Within HSE, Hf₂TiO₆ (P4₂/mnm) is found to have a calculated least direct gap of 4.38 eV and a calculated band gap with spin-orbit coupling of 4.35 eV. Within r²SCAN, a (101̄1)-oriented surface of VFe₃Al₂ (P3̄m1) is found to have a surface energy of 2.30 J/m². The (0001) surface of TlNbS2 (P-6m2) was studied in r²SCAN, where its surface energy equals 0.14 J/m². Within r²SCAN+rVV10, a (111)-oriented surface of Ag₂CdSiTeSe₃ (Cm) is found to have a surface energy of 0.42 J/m². CaBi2Se4 (R-3m) was studied in derived from AMSET without the carriers' screening of phonons (r²SCAN's bands fitted to HSE06's, with spin-orbit coupling), and from the phonons' Boltzmann equation (r²SCAN+rVV10), where its peak figure of merit with electrons at 900 K for the lattice scaled from 300 K equals 0.246. Nd₃Cu₄Sn₂Ge₂ (Immm) was studied in r²SCAN, where its volume equals 20.2 Å³ per atom. Within Meep, on r²SCAN with the gap of G₀W₀@r²SCAN, pseudowollastonite-type BaGeO₃ (gap: G0W0, wavelength: 193, period: 100, width: 30, height: 150) is found to have a wire-grid extinction ratio at 193 nm of 0.0 dB and a wire-grid transmittance at 193 nm of 96 %. Sc₄TiN₅ (I4/m) was studied in r²SCAN, where its formation energy equals -2.13 eV per atom. zinc blende BP (F4̄3m) was studied in Boltzmann equation in r²SCAN, where its share of the lattice thermal conductivity that is tunnelling between modes at 300 K by the Boltzmann equation in r2SCAN equals 0.00 %, its ratio of the best direction's lattice thermal conductivity to the worst's at 300 K by the Boltzmann equation in r2SCAN equals 1.00, its lattice thermal conductivity in its worst direction at 300 K by the Boltzmann equation in r2SCAN equals 470.26 W/(m K), its mean width of the phonons, as a share of their frequency, at 300 K by the Boltzmann equation in r2SCAN equals 0.10 % and its mean lattice thermal conductivity in r2SCAN at 300 K equals 470.0 W/(m K). In experiments on it, the thermal conductivity is 540 W/(m K). SrBiO₂I (Cmcm) was studied in strained cells' stresses (r²SCAN+rVV10), where its longitudinal modulus, as AMSET was given it equals 79 GPa. ScPd₆In₈ (R3̄) was studied in r²SCAN, where its magnetic moment equals 0.00 μB per atom. LiB6C (Amm2) was studied in r²SCAN, where its volume equals 7.4 Å³ per atom. ordered Sr₀.₂₅Ca₀.₇₅HfO₃ (Pm) was studied in r²SCAN, where its formation energy equals -3.65 eV per atom. Sr₃Ge₂O₇ (I4/mmm) was studied in r²SCAN, where its lattice thermal conductivity along a at 300 K by the Boltzmann equation in r2SCAN equals 9.08 W/(m K), its lattice thermal conductivity along b at 300 K by the Boltzmann equation in r2SCAN equals 9.08 W/(m K), its lattice thermal conductivity along c at 300 K by the Boltzmann equation in r2SCAN equals 5.16 W/(m K), its free path beyond which half of the heat is carried at 300 K by the Boltzmann equation in r2SCAN equals 32.0 nm, its mean lattice thermal conductivity with one isotope of each element at 300 K by the Boltzmann equation in r2SCAN equals 7.81 W/(m K) and its share of the heat-carrying phonons' scattering that is by four-phonon collisions at 300 K by the Boltzmann equation in r2SCAN equals 6.1 %. Within HSE, CaBiSe₂Br (C2/m) is found to have a calculated least direct gap of 2.54 eV. Within r²SCAN+rVV10, chalcopyrite CuAlS₂ (I4̄2d) is found to have a change of the mean refractive index with pressure of 3.11 10⁻³ per GPa, a largest stress-optic coefficient of 20.5 per TPa, a largest acousto-optic figure of merit for longitudinal sound of 2.44 10⁻¹⁵ s³/kg and a largest Brillouin figure n⁷p²/ρv of 215.4 10⁻⁹ m² s/kg. Na₂AuAs (Cmcm) was studied in r²SCAN, where its shear modulus equals 18 GPa and its Young's modulus equals 45 GPa. A (101̄2)-oriented surface of ZrNb₂C₃ (P3̄m1) was studied in r²SCAN, where its work function equals 3.46 eV. GaAsO₄ (C222₁) was studied in r²SCAN, where its shear modulus equals 21 GPa and its Young's modulus equals 46 GPa. Within an index that was given by hand, Sc₅Zr₅Ga₆ (Amm2) (gap: HSE06, wavelength: 248, period: 100, width: 30, height: 150) (remark: with an index that was given by hand) is found to have a wire-grid extinction ratio at 248 nm of 24.9 dB, a wire-grid transmittance at 248 nm of 48 %, a film's refractive index n at 248 nm of 1.60 and a film's extinction coefficient k at 248 nm of 2.46. ZnIn₂GeN₄ (I4̄2m) was studied in r²SCAN+rVV10, where its lattice thermal conductivity along a at 300 K by the Boltzmann equation in r2SCAN equals 41.93 W/(m K), its lattice thermal conductivity along b at 300 K by the Boltzmann equation in r2SCAN equals 41.93 W/(m K), its lattice thermal conductivity along c at 300 K by the Boltzmann equation in r2SCAN equals 40.23 W/(m K), its free path beyond which half of the heat is carried at 300 K by the Boltzmann equation in r2SCAN equals 206.8 nm, its mean lattice thermal conductivity with one isotope of each element at 300 K by the Boltzmann equation in r2SCAN equals 42.93 W/(m K) and its share of the heat-carrying phonons' scattering that is by four-phonon collisions at 300 K by the Boltzmann equation in r2SCAN equals 4.4 %. Within HSE, CdPbGeAsP (P1) is found to have a magnetic moment of 0.00 μB per atom. Within phonons alone in r²SCAN, at 300 K, ZnTi₃N₂ (P6₃/mmc) is found to have a mean free path of electrons at 300 K in r2SCAN of 5.6 nm. Ag₂CdO₄ (I4₁/amd) was studied in r²SCANh, where its calculated least direct gap equals 1.97 eV, its density equals 6.50 g/cm³ and its energy above competing phases equals 146 meV/atom.